Simulation summary

compound & symmetry & case & method & result \\
\hline
CoNi3Ga4Ge4 & I-42m & -2.4% uniaxial strain along [110] & PET-OMat-S (machine-learned potential) & elastic strain energy 3.528 meV per atom; uniaxial tensile stress (negative in compression) -3.151 GPa \\
strontium stannate & No. 74 & strained +4.5% in shear between [001] and [100] & MS-B86bl & elastic strain energy 4.893 meV per atom; shear stress τ 2.628 GPa \\